First-principles data

SbOCl2Br (C2/m); HSE06+D3(BJ); bulk modulus 24 GPa
Co4Mn3Fe (Im-3m); MEAM (force field); bulk modulus 188 GPa
Mg3Cd2HgTe6 (P3m1); PBEsol; bulk modulus 39 GPa
Cu2Au7 (P-31m); EAM (force field); bulk modulus 162 GPa
HfNb2C3 (P-3m1); PBEsol; bulk modulus 296 GPa
MgZn4Se5 (R3m); PET-MAD-S 1.6 (machine-learned potential); bulk modulus 57 GPa
ZrTiNbAu (P4mm); PET-OMat-S (machine-learned potential); bulk modulus 128 GPa
AgAuPbO2 (C2/c); MACE-MPA-0 (machine-learned potential); bulk modulus 41 GPa